Calculated properties

Calculations on Zn on Pd's site in amorphous Pd80Si20 (mean over sites) with r²SCAN (remark: this method missed its lab check; a learned potential made the glass; some hops end in hardly any well; only 2 sites gave a value; sites were chosen for an easy hop of the host's atom) yield a difference in vacancy-mediated diffusion activation energy from Pd self-diffusion, taken as barrier difference less vacancy binding energy of -0.16 eV.
Calculations on Pd-site In in amorphous Pd80Si20 (mean over sites) with RPBE on r2SCAN geometries (remark: the same calculation in r2SCAN missed its lab check; a learned potential made the glass; some hops end in hardly any well; only 2 sites gave a value; sites were chosen for an easy hop of the host's atom) yield a difference in vacancy-mediated diffusion activation energy from Pd self-diffusion, taken as barrier difference less vacancy binding energy of -0.39 eV.